First-principles data

According to LAK, Fe3Co (Pm-3m) has a total magnetic moment per atom of 2.6 μB per atom. Experiment gives Fe3Co (phase not stated) a saturation moment per atom of 2.5 μB (approximate peak value of Fe-Co alloys near this composition).

According to PBE0@PBE, ZrSnSe$_4$ (I$\bar{4}$) has a theoretical E$_g$^dir of 2.658 eV.

According to vdW-DF2, Ba2MgB6O12 (R-3) (remark: doubtful: it includes the strain energy of another functional's geometry) has a heat of formation of -3.0 eV/atom.

At the GGA-PBE level, Pb$_2$ZrSnO$_6$ (R3m) (ε$_{biax}$ = +1.6% in the (0001) plane, all other strains zero) shows a theoretical E$_g$^dir of 2.988 eV.

According to GGA-PBE, ordered In$_{0.5}$Al$_{0.5}$N (P3m1) (uniaxial [0001] strain of +3%, laterally clamped) (remark: without LO-TO splitting) has a highest Γ-point phonon frequency of 647 1/cm.

According to rigid-ion Morse (force field), Sr$_2$ZrTiO$_6$ (P4/mmm) has a lowest Γ-point phonon frequency excluding acoustic modes (imaginary reported as negative) of 93.24 1/cm.

At the MS2 level, PbGe (F$\bar{4}$3m) shows a density of electronic states g(E) within roughly 0.2 eV on either side of the Fermi level of 0.168 states/eV per atom and an average electron speed at the Fermi level of 8.171 10⁵ m/s.

According to LDA, BaCu$_3$O$_4$ (Cmmm) (biaxial ε$_∥$ = +2%, (001) plane) has a maximum distance from O to its first-shell neighbors of 1.969 angstrom and an out-of-plane strain normal to (001) of -2.371 %.

At the r²SCAN level, strontium hafnium oxide (SrHfO$_3$) (I4/mcm) (fixed SrRuO$_3$ cell) shows an average nearest-neighbor distance ⟨d$_{NN}$⟩ of 2.100 angstrom and an average nearest-neighbor distance at the 6-coordinate Hf site of 2.007 angstrom.

According to GGA-PBEsol, a 2D form of ordered SnS$_{0.5}$Se$_{0.5}$ (uniaxial ΔL/L$_0$ = +0.8% along the in-plane direction orthogonal to a shortest lattice vector) has an ionization potential (IP) of 4.5 eV.

At the PBE+D3(BJ) level, Bi4SSeTe4 (C2/m, monoclinic) (at p = 2 GPa) shows a maximum distance from S to its first-shell neighbors of 2.986 angstrom and a dilatation ΔV/V of -4.446 %.

At the GGA-PBE level, Ge$_2$COS (Cc) shows a bulk modulus of 46 GPa.